DFT results

- Ti₂TaMo [Immm]: r2SCAN unscreened plasma energy of free electrons 4.91 eV, least unscreened plasma energy over polarisations 3.97 eV, lowest plasmon 14.41 eV, plasmonic quality −ε1/ε2 at 633 nm 0.19, sunlight absorbed by an opaque piece 38 %, daylight through a 10 nm film 23 %
- Sr₅InGa₅ [P6̄m2]: r2SCAN resistivity times mean free path along worst axis 31.0 ×10⁻¹⁶ Ω m²